rev-vdW-DF2 predicts that the reaction CH3CH(CH3)OH* → CH3CH(CH2)OH* + H* on Ir(111) precovered with 3.1 acac per nm² (1.61 nm² cell, acac: acetylacetonate) (remark: the layer has a lower arrangement that the search missed; the layer rearranges into a higher form than its reference, and a lower one may exist; the search may have missed a lower arrangement of the layer) has a d(C–H) at the transition state for the bond being cleaved of 1.44 Å, an imaginary frequency of the transition state (magnitude, rigid slab) of 879 cm^-1, a Bader charge on the adsorbate in the transition state (net) of 0.09 e and a zero-point energy correction to the forward activation energy of -0.14 eV.

rev-vdW-DF2 predicts that CH3O(ads) → HCHO(ads) + H(ads) on Al/Cu-terminated θ-CuAl2(101) has a d(C–H) at the transition state for the bond being cleaved of 1.88 Å, an imaginary frequency of the transition state (magnitude, rigid slab) of 605 cm^-1, a Bader charge on the adsorbate in the transition state (net) of -1.13 e and a zero-point energy correction to the forward activation energy of -0.17 eV.

rev-vdW-DF2 gives the elementary step (CH3)3CNH2* → CH3C(CH2)(CH3)NH2* + H* on Mo(110) precovered with 2.3 cyclopentadienyl groups per nm² (surface cell area 1.75 nm²) a d(C–H) at the transition state for the bond being cleaved of 1.52 Å, an imaginary frequency of the transition state (magnitude, rigid slab) of 1090 cm^-1, a Bader charge on the adsorbate in the transition state (net) of -0.36 e and a zero-point energy correction to the forward activation energy of -0.17 eV.

rev-vdW-DF2 gives the reaction Co(Me-amd)2* → Co(CH3NC(CH3)NCH2)(Me-amd)* + H* on Co/Si-terminated CoSi(100) precovered with 20.5 Co per nm² (1.56 nm² cell, Me-amd: N,N'-dimethylacetamidinate) a d(C–H) at the transition state for the bond being cleaved of 1.44 Å, an imaginary frequency of the transition state (magnitude, rigid slab) of 880 cm^-1, a Bader charge on the adsorbate in the transition state (net) of -0.64 e and a zero-point energy correction to the forward activation energy of -0.16 eV.

rev-vdW-DF2 predicts that CF3CHO(ads) → CF3CO(ads) + H(ads) on the Rh(100) surface has a d(C–H) at the transition state for the bond being cleaved of 1.47 Å, an imaginary frequency of the transition state (magnitude, rigid slab) of 605 cm^-1, a Bader charge on the adsorbate in the transition state (net) of -0.66 e and a zero-point energy correction to the forward activation energy of -0.11 eV.

rev-vdW-DF2 gives the decomposition of surface-bound HCHO to surface-bound HCO and H on Ru(0001) with 5.9 coadsorbed CH3 per nm² (surface cell area 1.02 nm²) a d(C–H) at the transition state for the bond being cleaved of 1.55 Å, an imaginary frequency of the transition state (magnitude, rigid slab) of 655 cm^-1 and a Bader charge on the adsorbate in the transition state (net) of -0.66 e.

rev-vdW-DF2 gives the reaction Ta(CH3)3Cl2* → Ta(CH2)(CH3)2Cl2* + H* on Si-terminated TaSi2(10-12) precovered with 13.8 H per nm² (1.53 nm² cell) (remark: the surface itself rearranges) a d(C–H) at the transition state for the bond being cleaved of 1.46 Å, an imaginary frequency of the transition state (magnitude, rigid slab) of 981 cm^-1, a Bader charge on the adsorbate in the transition state (net) of -0.61 e and a zero-point energy correction to the forward activation energy of -0.14 eV.

rev-vdW-DF2 predicts that the reaction CH3CH2CCHCHCHCH* → CH3CH2CCHCCHCH* + H* on Co/Si-terminated CoSi2(110) has a d(C–H) at the transition state for the bond being cleaved of 1.42 Å, an imaginary frequency of the transition state (magnitude, rigid slab) of 1135 cm^-1, a Bader charge on the adsorbate in the transition state (net) of -2.10 e and a zero-point energy correction to the forward activation energy of -0.15 eV.

rev-vdW-DF2 predicts that the reaction Co(tmeda)Cl2* → Co(CH3N(CH3)CH2CHN(CH3)CH3)Cl2* + H* on Co(0001) (tmeda: tetramethylethylenediamine) (remark: the barrier may be far too high, as the path may not begin at the reactant's lowest pose; it probably has a faster way to split; further bonds break past the saddle) has a d(C–H) at the transition state for the bond being cleaved of 1.56 Å, an imaginary frequency of the transition state (magnitude, rigid slab) of 844 cm^-1, a Bader charge on the adsorbate in the transition state (net) of -0.46 e and a zero-point energy correction to the forward activation energy of -0.21 eV.

rev-vdW-DF2 gives the reaction Ru(acac)3* → Ru(CH3C(O)CHC(CH2)O)(acac)2* + H* on Al/Ru-terminated RuAl(110) (acac: acetylacetonate) (remark: the barrier may be far too high, as the path may not begin at the reactant's lowest pose) a d(C–H) at the transition state for the bond being cleaved of 1.46 Å, an imaginary frequency of the transition state (magnitude, rigid slab) of 789 cm^-1, a Bader charge on the adsorbate in the transition state (net) of -2.20 e and a zero-point energy correction to the forward activation energy of -0.13 eV.

rev-vdW-DF2 predicts that the reaction Pt(C2H5)F5* → Pt(C2H4)F5* + H* on Pt(111) (remark: further bonds break past the saddle) has a d(C–H) at the transition state for the bond being cleaved of 1.64 Å, an imaginary frequency of the transition state (magnitude, rigid slab) of 867 cm^-1, a Bader charge on the adsorbate in the transition state (net) of -0.96 e and a zero-point energy correction to the forward activation energy of -0.14 eV.

rev-vdW-DF2 gives the reaction Ni(iPr-amd)* → Ni(CH3CH(CH3)NC(CH3)NC(CH3)CH3)* + H* on Al-terminated Ni2Al3(10-11) (iPr-amd: N,N'-diisopropylacetamidinate) (remark: the barrier may be too low, as DFT didn't follow the whole path) a d(C–H) at the transition state for the bond being cleaved of 1.97 Å, an imaginary frequency of the transition state (magnitude, rigid slab) of 178 cm^-1, a Bader charge on the adsorbate in the transition state (net) of -2.86 e and a zero-point energy correction to the forward activation energy of -0.20 eV.

rev-vdW-DF2 predicts that the reaction TiCpCl3* → Ti(cyclo[CCHCHCHCH])Cl3* + H* on Al-terminated γ-TiAl(110) precovered with 6.6 H per nm² (surface cell area 1.37 nm²) (remark: the layer has a lower arrangement that the search missed; counts from the reactant's rearranged layer; the top may be too high, as its layer is in a higher form than the reactant's) has a d(C–H) at the transition state for the bond being cleaved of 1.60 Å, an imaginary frequency of the transition state (magnitude, rigid slab) of 1048 cm^-1, a Bader charge on the adsorbate in the transition state (net) of -2.44 e and a zero-point energy correction to the forward activation energy of -0.20 eV.

rev-vdW-DF2 predicts that the reaction NiCp2* → Ni(cyclo[CCHCHCHCH])(Cp)* + H* on Ni/Si-terminated NiSi(111) precovered with 7.8 Ni per nm² (surface cell area 1.54 nm²) (remark: the barrier may be far too high, as the path may not begin at the reactant's lowest pose) has a d(C–H) at the transition state for the bond being cleaved of 1.61 Å, an imaginary frequency of the transition state (magnitude, rigid slab) of 677 cm^-1, a Bader charge on the adsorbate in the transition state (net) of -0.60 e and a zero-point energy correction to the forward activation energy of -0.16 eV.